Q: What does r2SCAN meta-GGA give for a (11-20)-oriented Pt2NiGe4 surface (R-3m) (t_film = 3.9 Å) (remark: doubtful: the cells may differ in a second way, such as a distortion that only some of them made, so their differences needn't come from the stated change)?
A: The surface energy σ is 0.98 J m-2.